Computed values

A pair made of indium at the tin position and nitrogen at the oxygen position in alpha-tin monoxide (Cs-symmetric defect, net charge 0) was studied in RPBE at r²SCAN's lattice, where its average distance between the defect N atom and 3 neighboring Sn atoms equals 2.169 Å.

SiH₂I₂(ads) → SiH₂I(ads) + I(ads) on Si-terminated Mo₃Si(110), PF₃-precovered at 3.7 nm⁻² (periodic surface cell of 1.35 square nanometres) was studied in rev-vdW-DF2 (remark: this method missed its lab check on clean surfaces' barriers; the layer rearranges into a higher form than its reference, and a lower one may exist; only an estimate, as no saddle converged), where its activation energy (E_a) relative to the adsorbed reactant state equals 0.06 eV, its reverse activation barrier from the separately adsorbed products equals 0.69 eV, its transition-state energy relative to the gas-phase reactant equals -0.91 eV and its transition-state energy relative to that on the clean surface, both referenced to the gas phase equals 0.81 eV.